DFT results

r2SCAN meta-GGA gives a Ga atom (neighbours O at 1.85, 1.86, 1.89 and 1.89 Å; nearest metal In at 3.02 Å; 2.02 Å from the defect) at an O vacancy (charge +1; the missing O was bonded to 1 In and 2 Ga; nearest metals Ga at 1.6 Å, Ga at 2.0 Å, In at 2.5 Å, Zn at 3.4 Å and Zn at 3.5 Å) in In-Ga-Zn oxide (amorphous, 2:1:2 metal atomic ratio) (remark: a learned potential made the glass; the structure isn't a minimum in HSE06; it may ionize in a larger cell; this form is never the stable one in HSE06) an atomic s spin population ρ_s in the PAW sphere of -0.001 electrons, a p-orbital spin population in the atom's PAW sphere of 0.000 electrons and a d contribution to the atomic spin moment inside the PAW sphere of 0.004 electrons.
r2SCAN meta-GGA gives a Zn atom (neighbours O at 1.95, 1.97, 2.06 and 2.10 Å; nearest metal In at 2.94 Å; 4.24 Å from the defect) at interstitial H (charge 0; as H on metal; nearest metals Zn at 1.8 Å, In at 2.3 Å, In at 2.8 Å, Zn at 3.0 Å and Ga at 3.1 Å) in In-Ga-Zn oxide (amorphous, 3:1:2 metal atomic ratio) (remark: a learned potential made the glass; the structure isn't a minimum in HSE06; this form is never the stable one in HSE06) an atomic s spin population ρ_s in the PAW sphere of 0.002 electrons, a p-orbital spin population in the atom's PAW sphere of 0.002 electrons and a d contribution to the atomic spin moment inside the PAW sphere of 0.003 electrons.
r2SCAN meta-GGA gives an In atom (neighbours O at 2.04, 2.11, 2.15, 2.17, 2.24 and 2.25 Å; nearest metal Zn at 2.91 Å; 3.69 Å from the defect) at interstitial H (charge 0; as H on metal; nearest metals Zn at 1.7 Å, In at 1.9 Å, In at 3.4 Å, In at 3.5 Å and Zn at 3.6 Å) in In-Ga-Zn oxide (amorphous, 3:1:1 metal atomic ratio) (remark: a learned potential made the glass; the structure isn't a minimum in HSE06; this form is never the stable one in HSE06) an atomic s spin population ρ_s in the PAW sphere of -0.002 electrons, a p-orbital spin population in the atom's PAW sphere of -0.003 electrons and a d contribution to the atomic spin moment inside the PAW sphere of 0.001 electrons.
r2SCAN meta-GGA gives an H atom (neighbours Zn at 1.68 Å (which has 4 O), Zn at 1.99 Å (4 O); nearest O at 2.35 and 2.55 Å) at interstitial H (charge 0; as H on metal; nearest metals Zn at 1.7 Å, Zn at 2.0 Å, Zn at 2.5 Å, In at 2.6 Å and Zn at 3.0 Å) in In-Ga-Zn oxide (amorphous, 5:1:6 metal atomic ratio) (remark: a learned potential made the glass; the structure isn't a minimum in HSE06; this form is never the stable one in HSE06) an atomic s spin population ρ_s in the PAW sphere of 0.159 electrons.
LAK on r2SCAN geometries gives an In atom (neighbours O at 2.10, 2.12, 2.16, 2.19, 2.20 and 2.23 Å; nearest metal Ga at 2.92 Å; 4.33 Å from the defect) at an O vacancy (charge +1; the missing O was bonded to 1 In and 2 Ga; nearest metals In at 1.7 Å, Ga at 2.0 Å, Ga at 2.0 Å, Ga at 3.6 Å and Ga at 3.8 Å) in In-Ga-Zn oxide (amorphous, 1:2:1 metal atomic ratio) (remark: a learned potential made the glass; this form is never the stable one in HSE06) an atomic s spin population ρ_s in the PAW sphere of 0.002 electrons, a p-orbital spin population in the atom's PAW sphere of -0.001 electrons and a d contribution to the atomic spin moment inside the PAW sphere of 0.001 electrons.
r2SCAN meta-GGA gives a Ga atom (neighbours O at 1.84, 1.87, 1.87 and 1.89 Å; nearest metal Ga at 3.09 Å; 4.93 Å from the defect) at an O vacancy holding one H (charge 0; as H on metal; the missing O was bonded to 3 Ga; nearest metals Ga at 1.9 Å, Ga at 2.0 Å, Ga at 3.0 Å, Ga at 3.0 Å and Ga at 3.0 Å) in Ga2O3 in the amorphous state (remark: a learned potential made the glass; this form is never the stable one in HSE06) an atomic s spin population ρ_s in the PAW sphere of 0.009 electrons, a p-orbital spin population in the atom's PAW sphere of 0.005 electrons and a d contribution to the atomic spin moment inside the PAW sphere of 0.001 electrons.
LAK on r2SCAN geometries predicts that an O atom (neighbours Ga at 1.89 Å (which has 4 O), Ga at 1.94 Å (4 O), Zn at 2.05 Å (4 O), Zn at 2.12 Å (4 O); 1.91 Å from the defect) at an O vacancy (charge +1; the missing O was bonded to 1 In, 1 Ga and 1 Zn; nearest metals Ga at 1.6 Å, Zn at 1.8 Å, In at 2.0 Å, Zn at 3.4 Å and In at 3.4 Å) in amorphous InGaZnO4 quenched at 3 K/ps (remark: a learned potential made the glass; this form is never the stable one in HSE06) has an atomic s spin population ρ_s in the PAW sphere of 0.012 electrons and a p-orbital spin population in the atom's PAW sphere of 0.063 electrons.
LAK on r2SCAN geometries gives an O atom (neighbours Ga at 1.84 Å (which has 4 O), Ga at 1.85 Å (4 O), Ga at 1.93 Å (3 O); 3.67 Å from the defect) at an O vacancy (charge +1; the missing O was bonded to 3 Ga; nearest metals Ga at 1.8 Å, Ga at 2.1 Å, Ga at 2.6 Å, Ga at 3.1 Å and Ga at 3.1 Å) in amorphous Ga-Zn oxide (Ga:Zn = 5:1) (remark: a learned potential made the glass; this form is never the stable one in HSE06) an atomic s spin population ρ_s in the PAW sphere of 0.006 electrons and a p-orbital spin population in the atom's PAW sphere of 0.041 electrons.
LAK on r2SCAN geometries predicts that an H atom (neighbours Zn at 1.70 Å (which has 3 O), Zn at 1.86 Å (4 O); nearest O at 2.51 and 2.54 Å; H at 2.27 Å) with the most spin in its sphere at an O vacancy holding two H (charge +1; as two H on metals; the missing O was bonded to 1 Ga and 2 Zn; nearest metals Ga at 1.9 Å, Zn at 2.0 Å, Zn at 2.2 Å, Zn at 3.2 Å and Ga at 3.3 Å) in amorphous In-Ga-Zn oxide (In:Ga:Zn = 1:1:2) (remark: a learned potential made the glass; the structure isn't a minimum in HSE06; this form is never the stable one in HSE06) has an atomic s spin population ρ_s in the PAW sphere of 0.168 electrons.
LAK on r2SCAN geometries gives a Ga atom (neighbours O at 1.85, 1.86 and 1.86 Å; nearest metal Zn at 2.72 Å; 1.78 Å from the defect) with the most spin in its sphere at an O vacancy (charge +1; the missing O was bonded to 1 Ga and 2 Zn; nearest metals Zn at 1.6 Å, Ga at 1.8 Å, Zn at 2.4 Å, Zn at 2.6 Å and Ga at 2.8 Å) in In-Ga-Zn oxide (amorphous, 1:3:6 metal atomic ratio) (remark: a learned potential made the glass; this form is never the stable one in HSE06) an atomic s spin population ρ_s in the PAW sphere of 0.092 electrons, a p-orbital spin population in the atom's PAW sphere of 0.114 electrons and a d contribution to the atomic spin moment inside the PAW sphere of 0.006 electrons.
r2SCAN meta-GGA predicts that a Ga atom (neighbours O at 1.80, 1.90 and 1.92 Å; nearest metal In at 3.03 Å; 2.33 Å from the defect) with the most spin in its sphere at an O vacancy holding one H (charge 0; as H on metal; the missing O was bonded to 1 In and 3 Ga; nearest metals Ga at 1.7 Å, In at 2.2 Å, Ga at 2.3 Å, Ga at 2.4 Å and Ga at 3.0 Å) in In-Ga-Zn oxide (amorphous, 1:3:2 metal atomic ratio) (remark: a learned potential made the glass; this form is never the stable one in HSE06) has an atomic s spin population ρ_s in the PAW sphere of 0.081 electrons, a p-orbital spin population in the atom's PAW sphere of 0.098 electrons and a d contribution to the atomic spin moment inside the PAW sphere of 0.009 electrons.
HSE06 on r2SCAN geometries predicts that an O atom (neighbours Ga at 1.93 Å (which has 5 O), In at 2.08 Å (4 O), In at 2.24 Å (6 O), In at 2.30 Å (5 O); 2.91 Å from the defect) at an O vacancy (charge +1; the missing O was bonded to 3 In; nearest metals In at 2.1 Å, In at 2.3 Å, In at 2.4 Å, In at 2.8 Å and Ga at 3.7 Å) in indium gallium oxide (amorphous, 3 In per 1 Ga) (remark: a learned potential made the glass; it may ionize in a larger cell; this form is never the stable one in HSE06) has an atomic s spin population ρ_s in the PAW sphere of 0.008 electrons and a p-orbital spin population in the atom's PAW sphere of 0.057 electrons.
HSE06 on r2SCAN geometries gives an O atom (neighbours Ga at 1.87 Å (which has 3 O), Ga at 1.89 Å (4 O), In at 2.21 Å (5 O); 2.8 Å from the defect) at an O vacancy (charge +1; the missing O was bonded to 3 Ga; nearest metals Ga at 1.7 Å, Ga at 2.1 Å, Ga at 2.4 Å, Ga at 3.4 Å and In at 3.6 Å) in In-Ga-Zn oxide (amorphous, 1:4:1 metal atomic ratio) (remark: a learned potential made the glass; this form is never the stable one in HSE06) an atomic s spin population ρ_s in the PAW sphere of 0.005 electrons and a p-orbital spin population in the atom's PAW sphere of 0.031 electrons.
r2SCAN meta-GGA gives a Ga atom (neighbours O at 1.78, 1.84 and 1.85 Å; nearest metal In at 2.88 Å; 4.68 Å from the defect) with the most spin in its sphere at an O vacancy holding one H (charge 0; as H on metal; the missing O was bonded to 1 In and 2 Ga; nearest metals Ga at 1.6 Å, Ga at 1.7 Å, In at 2.9 Å, Ga at 3.1 Å and Ga at 3.2 Å) in indium gallium oxide (amorphous, 1 In per 2 Ga) (remark: a learned potential made the glass; this form is never the stable one in HSE06) an atomic s spin population ρ_s in the PAW sphere of 0.082 electrons, a p-orbital spin population in the atom's PAW sphere of 0.118 electrons and a d contribution to the atomic spin moment inside the PAW sphere of 0.011 electrons.
HSE06 on r2SCAN geometries predicts that an H atom (neighbours Ga at 1.63 Å (which has 3 O), In at 2.07 Å (4 O); nearest O at 2.61 and 2.69 Å) at an O vacancy holding one H (charge 0; as H on metal; the missing O was bonded to 1 In and 2 Ga; nearest metals Ga at 1.9 Å, In at 1.9 Å, Ga at 2.1 Å, Ga at 3.1 Å and Ga at 3.6 Å) in amorphous In-Ga-Zn oxide (In:Ga:Zn = 2:3:1) (remark: a learned potential made the glass; this form is never the stable one in HSE06) has an atomic s spin population ρ_s in the PAW sphere of 0.023 electrons.
r2SCAN meta-GGA predicts that a Zn atom (neighbours O at 1.93, 1.97, 1.97 and 2.18 Å; nearest metal Ga at 2.92 Å; 3.25 Å from the defect) at an O vacancy (charge +1; the missing O was bonded to 2 Ga and 1 Zn; nearest metals Zn at 1.9 Å, Ga at 2.1 Å, Ga at 2.3 Å, Ga at 3.2 Å and Zn at 3.2 Å) in gallium zinc oxide (amorphous, 1 Ga per 1 Zn) (remark: a learned potential made the glass; it may ionize in a larger cell; this form is never the stable one in HSE06) has an atomic s spin population ρ_s in the PAW sphere of 0.007 electrons, a p-orbital spin population in the atom's PAW sphere of 0.004 electrons and a d contribution to the atomic spin moment inside the PAW sphere of 0.003 electrons.
LAK on r2SCAN geometries gives a Zn atom (neighbours O at 1.92, 2.01 and 2.03 Å; H at 1.61 Å; nearest metal Zn at 2.78 Å; 1.61 Å from the defect) at an O vacancy holding one H (charge 0; as H on metal; the missing O was bonded to 1 Ga and 3 Zn; nearest metals Ga at 2.0 Å, Zn at 2.0 Å, Zn at 2.3 Å, Zn at 2.6 Å and Ga at 3.5 Å) in gallium zinc oxide (amorphous, 1 Ga per 2 Zn) (remark: a learned potential made the glass; this form is never the stable one in HSE06) an atomic s spin population ρ_s in the PAW sphere of 0.007 electrons, a p-orbital spin population in the atom's PAW sphere of 0.007 electrons and a d contribution to the atomic spin moment inside the PAW sphere of 0.003 electrons.
LAK on r2SCAN geometries gives a Zn atom (neighbours O at 1.95, 2.10, 2.15, 2.16 and 2.19 Å; nearest metal Zn at 2.67 Å; 4.4 Å from the defect) at interstitial H (charge 0; as H on metal; nearest metals Zn at 1.7 Å, Zn at 1.7 Å, Zn at 3.3 Å, Ga at 3.4 Å and In at 3.5 Å) in In-Ga-Zn oxide (amorphous, 1:1:4 metal atomic ratio) (remark: a learned potential made the glass; the structure isn't a minimum in HSE06; this form is never the stable one in HSE06) an atomic s spin population ρ_s in the PAW sphere of -0.003 electrons, a p-orbital spin population in the atom's PAW sphere of -0.002 electrons and a d contribution to the atomic spin moment inside the PAW sphere of 0.009 electrons.
HSE06 on r2SCAN geometries gives an In atom (neighbours O at 2.08, 2.11, 2.20, 2.20 and 2.32 Å; nearest metal Zn at 3.14 Å; 2.27 Å from the defect) at an O vacancy (charge +1; the missing O was bonded to 2 In and 2 Zn; nearest metals Zn at 2.2 Å, In at 2.2 Å, In at 2.3 Å, Zn at 2.5 Å and Zn at 3.5 Å) in In-Ga-Zn oxide (amorphous, 2:1:1 metal atomic ratio) (remark: a learned potential made the glass; it may ionize in a larger cell; this form is never the stable one in HSE06) an atomic s spin population ρ_s in the PAW sphere of 0.033 electrons, a p-orbital spin population in the atom's PAW sphere of 0.021 electrons and a d contribution to the atomic spin moment inside the PAW sphere of 0.008 electrons.
HSE06 on r2SCAN geometries gives an O atom (neighbours Zn at 1.96 Å (which has 4 O), Zn at 1.98 Å (4 O), Zn at 1.98 Å (4 O), Zn at 2.13 Å (4 O); 2.45 Å from the defect) with the most spin in its sphere at interstitial H (charge 0; as H on metal; nearest metals Zn at 1.7 Å, Zn at 1.7 Å, Ga at 2.9 Å, Zn at 3.0 Å and Zn at 3.1 Å) in gallium zinc oxide (amorphous, 1 Ga per 5 Zn) (remark: a learned potential made the glass; the structure isn't a minimum in HSE06; this form is never the stable one in HSE06) an atomic s spin population ρ_s in the PAW sphere of 0.007 electrons and a p-orbital spin population in the atom's PAW sphere of 0.192 electrons.
HSE06 on r2SCAN geometries gives an O atom (neighbours Zn at 1.94 Å (which has 4 O), Zn at 2.00 Å (4 O), Zn at 2.16 Å (5 O), In at 2.18 Å (6 O); H at 2.21 Å; 2.21 Å from the defect) with the most spin in its sphere at interstitial H (charge 0; as H on metal; nearest metals Zn at 1.7 Å, In at 2.7 Å, In at 2.7 Å, In at 2.8 Å and In at 3.0 Å) in In-Ga-Zn oxide (amorphous, 4:1:1 metal atomic ratio) (remark: a learned potential made the glass; this form is never the stable one in HSE06) an atomic s spin population ρ_s in the PAW sphere of 0.007 electrons and a p-orbital spin population in the atom's PAW sphere of 0.244 electrons.
r2SCAN meta-GGA predicts that an O atom (neighbours Ga at 1.86 Å (which has 3 O), Ga at 1.86 Å (4 O), Ga at 2.18 Å (4 O); 2.16 Å from the defect) at an O vacancy (charge +1; the missing O was bonded to 3 Ga; nearest metals Ga at 1.2 Å, Ga at 1.8 Å, Ga at 3.3 Å, Ga at 3.6 Å and Ga at 3.6 Å) in indium gallium oxide (amorphous, 1 In per 5 Ga) (remark: a learned potential made the glass; this form is never the stable one in HSE06) has an atomic s spin population ρ_s in the PAW sphere of 0.024 electrons and a p-orbital spin population in the atom's PAW sphere of 0.085 electrons.
r2SCAN meta-GGA predicts that an In atom (neighbours O at 2.03, 2.13, 2.16 and 2.54 Å; nearest metal Zn at 3.02 Å; 1.86 Å from the defect) with the most spin in its sphere at an O vacancy (charge +1; the missing O was bonded to 4 In; nearest metals In at 1.9 Å, In at 2.0 Å, In at 2.5 Å, Zn at 2.9 Å and In at 3.0 Å) in indium zinc oxide (amorphous, 1 In per 2 Zn) (remark: a learned potential made the glass; it may ionize in a larger cell; this form is never the stable one in HSE06) has an atomic s spin population ρ_s in the PAW sphere of 0.084 electrons, a p-orbital spin population in the atom's PAW sphere of 0.057 electrons and a d contribution to the atomic spin moment inside the PAW sphere of 0.006 electrons.
r2SCAN meta-GGA predicts that an In atom (neighbours O at 2.12, 2.17, 2.20, 2.24, 2.26 and 2.34 Å; nearest metal Zn at 3.09 Å; 5.13 Å from the defect) at an O vacancy (charge +1; the missing O was bonded to 3 In; nearest metals In at 2.1 Å, In at 2.5 Å, In at 2.6 Å, In at 3.1 Å and In at 3.3 Å) in indium zinc oxide (amorphous, 5 In per 1 Zn) (remark: a learned potential made the glass; it may ionize in a larger cell; this form is never the stable one in HSE06) has an atomic s spin population ρ_s in the PAW sphere of 0.009 electrons, a p-orbital spin population in the atom's PAW sphere of 0.002 electrons and a d contribution to the atomic spin moment inside the PAW sphere of 0.000 electrons.